- ordered Sn₀.₅Si₀.₅O₂ [P-42₁m]: LAK volume 9.9 Å³ per atom
- LiSrLaTi3O9 [P3m1]: PBE volume 12.1 Å³ per atom